Simulation summary

TiOBr in Pmmn, sheet, 2 layers | PBE+D3(BJ) (remark: doubtful) | energy of cleavage 0.37 J/m²
monoclinic LaYO₃ in #11, (010)-oriented surface, 5.6 Å thick | HSE06@PBE | theoretical direct gap Eg,dir 4.006 eV
1T-HfSe2 in P-3m1, neutral Se vacancy, under +0.8% of biaxial strain in the (0001) plane, 27-atom cell | HSE06 | theoretical widest band gap in the vicinity of the Fermi level 0.949 eV | theoretical energy separation between the highest filled and lowest empty states 0.436 eV | total spin magnetic moment of the cell 2 μ_B | max. atomic spin moment ms 0.216 μ_B [experimental value: undoped HfSe2 (P-3m1): band gap 1.13 eV]
rhombohedral TiTaCAl in #160, (11-20)-oriented surface, 6.1 Å thick | PBE | average DOS within approximately ±0.2 eV of the Fermi level 0.692 states/eV per atom
monoclinic KMnS₂ in #15, (001)-oriented surface, 4.9 Å thick | PBE | E_vac − E_CBM 4.26 eV
monoclinic Co₂GeSi in #4, (100)-oriented surface, 4.5 Å thick | LDA | vacuum work function 4.84 eV
monoclinic ZrSnS₂Se₂ in #6, two-dimensional crystal, 2L | r2SCAN | average DOS within approximately ±0.2 eV of the Fermi level 0.115 states/eV per atom
trigonal Ta₂NbC₃ in #164 | PET-OMat-S (machine-learned potential) | second-order elastic constant C44 210.7 GPa | polycrystalline Poisson's ratio ν (Hill average) 0.260 | polycrystalline P-wave velocity 6.681 km s⁻¹ | isotropic aggregate VS 3.807 km s⁻¹ | Debye characteristic temperature from elastic data 561.4 K